Calculated properties

Formula	Space group	System	Method	Remark	Substitution energy [eV]
ZnTe (zinc telluride)	P6_422, no. 181	Be-for-Zn substitution, 1/12 substitution	r²SCAN+rVV10	-	0.4
SO3	P21/c	Se substituting for S, 1 in 8	OFR2	doubtful: it includes the strain energy of another functional's geometry	2.8
Li4Ca3Si2N6	C2/m	O substituting for N (4-fold site), 1 in 12	PBEsol	-	-0.9
Hg7 Se2 Te5	P1, no. 1	vanadium-for-Hg substitution (site 5 of 7), 1/14 substitution	LDA	doubtful: it includes the strain energy of another functional's geometry	0.7
AlB2-type MgB2	P6/mmm	Ni substituting for Mg, 1 in 8	r²SCAN+rVV10	doubtful: it includes the strain energy of another functional's geometry	0.8
Y3Ir2AgIn3	P31m	Zn substituting for Ir, 1 in 6	PBEsol	-	0.3
La2 N1 Te1	Cccm, no. 66	Br-for-Te substitution, 1/8 substitution	LDA	doubtful: it includes the strain energy of another functional's geometry	-0.5
β-HgS	F-43m	N substituting for S, 1 in 16	vdW-DF-cx	doubtful: it includes the strain energy of another functional's geometry	3.1